{"formula": "cubic SrMg4La", "sg": "F-43m", "xc": "v2-sregTM", "DOS near EF (about ±0.4 eV) [states/eV per atom]": 0.845}
{"formula": "orthorhombic Ca2Mg2CuSe5", "sg": "Imm2", "xc": "revTPSS", "remark": "doubtful: it includes the strain energy of another functional's geometry", "formation energy per atom [eV/atom]": -1.30}
{"formula": "tetragonal Pt2Au", "sg": "I4/mmm", "case": "(110)-oriented surface, 5.9 Å thick layer", "xc": "r2SCAN+SOC", "work function [eV]": 5.55}
{"formula": "trigonal W4Se3Te5", "sg": "P3m1", "case": "Sb substituting for Te (SbTe) (site 3 of 5), 1 out of 15", "xc": "r2SCAN+rVV10", "unit-cell parameter a [angstrom]": 3.451, "unit-cell parameter c [angstrom]": 27.40, "mean dopant-site bond length (CN = 3) [angstrom]": 2.752, "relative change in volume per atom [%]": -0.414}
{"formula": "triclinic Hf2Nb2C3", "sg": "P-1", "case": "neutral Hf interstitial (Hf(i)), supercell size: 35 atoms, reference: pure elements", "xc": "r2SCAN+SOC", "remark": "doubtful: it includes the strain energy of another functional's geometry", "energy of formation [eV]": 6.73}
{"formula": "rhombohedral Ru3Co2Ni2", "sg": "R-3m", "case": "(0001)-oriented surface, 14.3 Å thick layer", "xc": "r2SCAN", "net spin moment [Bohr magnetons per atom]": 1.15}
{"formula": "FeSi2", "sg": "P4/mmm", "xc": "HISS", "DOS near EF (about ±0.4 eV) [states/eV per atom]": 0.224}
{"formula": "tetragonal La2Ir4CuP3", "sg": "P-4m2", "case": "Lu substituting for La (LuLa), 1 out of 6", "xc": "rev-vdW-DF2", "DOS near EF (about ±0.4 eV) [states/eV per atom]": 0.419}
{"formula": "Sc8C3NS3", "sg": "R-3m", "case": "Hf substituting for Sc (6-fold site), 1 in 16", "xc": "optB88-vdW", "remark": "doubtful: it includes the strain energy of another functional's geometry", "substitutional energy [eV]": -0.13}
{"formula": "trigonal HfZrSbAs", "sg": "P-3m1", "case": "(11-20)-oriented surface, 5.8 Å thick layer", "xc": "HSE06", "remark": "doubtful: it includes the strain energy of another functional's geometry", "surface energy [J/m2]": 1.47}
{"formula": "monoclinic Ba2Pt2Au2BiAsSb2", "sg": "Pm", "xc": "rSCAN", "remark": "doubtful: it includes the strain energy of another functional's geometry", "formation energy per atom [eV/atom]": -0.74}
{"formula": "tetragonal CaY2Au3", "sg": "P4/mmm", "case": "(101)-oriented surface, 10.1 Å thick layer", "xc": "r2SCAN+SOC", "DOS near EF (about ±0.2 eV) [states/eV per atom]": 0.712}
{"formula": "Ca2Zn2In", "sg": "P4/mbm", "xc": "LDA", "DOS near EF (about ±0.4 eV) [states/eV per atom]": 0.601}
{"formula": "monoclinic Ga3Al2N4P", "sg": "Cm", "case": "neutral vacancy on the Ga sublattice (VGa) (site 3 of 3), supercell size: 30 atoms", "xc": "HSE06", "theoretical largest gap near EF [eV]": 0.850, "theoretical energy gap between occupied and unoccupied states [eV]": 0.850, "total magnetization of the cell [μ_B]": 1}
{"formula": "tetragonal cesium uranate (Cs2UO4)", "sg": "I4/mmm", "case": "(100)-oriented surface, 6.6 Å thick layer", "xc": "PBEsol", "surface energy [J/m2]": 0.51}
{"formula": "LiInSi2O6 clinopyroxene", "case": "(001)-oriented surface, 7.6 Å thick layer", "xc": "HSE06", "theoretical Eg [eV]": 3.33}
{"formula": "Al2PSb", "sg": "R3m", "case": "(11-20) surface, 10.3 Å film", "xc": "r2SCAN+D3(BJ)-ATM+SOC", "E_vac − E_CBM [eV]": 4.43}
{"formula": "monoclinic Ta5Co", "sg": "C2/m", "case": "(100)-oriented surface, 9.6 Å thick layer", "xc": "HSE12s", "remark": "doubtful", "work function [eV]": 4.07}
{"formula": "trigonal Au2Cu3InSn6", "sg": "P-3m1", "case": "(10-10)-oriented surface, 11.2 Å thick layer", "xc": "HSE06", "work function [eV]": 4.26}
{"formula": "hexagonal Mg5Ni", "sg": "P-62m", "case": "Co substituting for Ni (CoNi), 1 out of 6", "xc": "PBEsol", "DOS near EF (about ±0.4 eV) [states/eV per atom]": 0.499, "near-EF spin polarization [%]": -10.17, "maximum local spin moment [μ_B]": 0.767}
{"formula": "Si4CSn3", "sg": "Cm", "xc": "HSE06", "theoretical Eg [eV]": 0.00}
{"formula": "ScPt2In", "sg": "P4/mmm", "case": "(110) surface, 17.0 Å film", "xc": "HSE06", "remark": "doubtful: it includes the strain energy of another functional's geometry", "surface energy [J/m2]": 0.98}
{"formula": "monoclinic strontium orthogermanate (Sr2GeO4)", "sg": "P21/c", "case": "Pt substituting for Ge (PtGe), 1 out of 4", "xc": "HSE06", "theoretical largest gap near EF [eV]": 1.977, "theoretical energy gap between occupied and unoccupied states [eV]": 1.715, "total magnetization of the cell [μ_B]": 2, "maximum local spin moment [μ_B]": 0.798}
{"formula": "rhombohedral SbSe2", "sg": "R-3m", "case": "nanosheet, number of layers: 1", "xc": "HSE06+D3(BJ)", "remark": "doubtful: it includes the strain energy of another functional's geometry", "formation energy per atom [eV/atom]": 0.02}